DFT results

Crystal  Space group  Case  Theory  Remark  Result
Al$_{3}$PtNi$_{2}$  P3m1  -1% biaxial strain parallel to (10$\bar{1}$0)  r²SCAN  -  DOS near E$_{F}$ (about ±0.2 eV) 0.454 states/eV per atom; energy relative to the unstrained structure 2.161 meV atom⁻¹; average in-plane normal stress (+ tensile, − compressive) -2.693 GPa
GaTiMoC  P$\bar{3}$m1  in the unit cell of MoCrGaC  r²SCAN  -  DOS near E$_{F}$ (about ±0.2 eV) 0.284 states/eV per atom
Al$_{4}$Cu$_{2}$Pt  C2/m  in the unit cell of CoCu$_{2}$Al$_{4}$  GGA-PBEsol  -  DOS near E$_{F}$ (about ±0.2 eV) 0.375 states/eV per atom
Cu$_{2}$AgCl$_{4}$  P$\bar{4}$2m  under 1 GPa  GGA-PBEsol  doubtful: the average over energy may be far from the value at the Fermi level itself, and can even change the other way  DOS near E$_{F}$ (about ±0.2 eV) 1.006 states/eV per atom
BaIrPb  P4/nmm  at 8 GPa  r²SCAN  -  DOS near E$_{F}$ (about ±0.2 eV) 0.679 states/eV per atom
MoKCsBr$_{6}$  F$\bar{4}$3m  -  LDA+U  -  DOS near E$_{F}$ (about ±0.2 eV) 0.522 states/eV per atom; spin polarization near the Fermi level 99.91 %; largest local spin magnetic moment μ$_{spin}$ 1.317 μB
Al$_{4}$CuPt$_{3}$  Pmmm  -  vdW-DF-cx  -  DOS near E$_{F}$ (about ±0.2 eV) 0.281 states/eV per atom
InAuTi$_{6}$  Pm$\bar{3}$  under 1.5 GPa  r²SCAN  doubtful: the average over energy may be far from the value at the Fermi level itself, and can even change the other way  DOS near E$_{F}$ (about ±0.2 eV) 0.934 states/eV per atom
Ti$_{2}$LaBaN$_{5}$  P4/mmm  uniaxial [001] strain of +1.5%  BEEF-vdW  -  DOS near E$_{F}$ (about ±0.2 eV) 0.617 states/eV per atom; energy relative to the unstrained structure 1.659 meV atom⁻¹; uniaxial normal stress (compression negative) 2.632 GPa
W$_{2}$Nb$_{5}$  R$\bar{3}$m  -  r²SCAN  -  DOS near E$_{F}$ (about ±0.2 eV) 0.984 states/eV per atom
Ga$_{2}$In  I4/mmm  +1% biaxial strain parallel to (001)  r²SCAN+SOC  -  DOS near E$_{F}$ (about ±0.2 eV) 0.402 states/eV per atom; average band velocity magnitude at E$_{F}$ 14.00 10⁵ m/s
BiInHg$_{2}$Sr  C2/m  -  r²SCAN  doubtful  DOS near E$_{F}$ (about ±0.2 eV) 0.195 states/eV per atom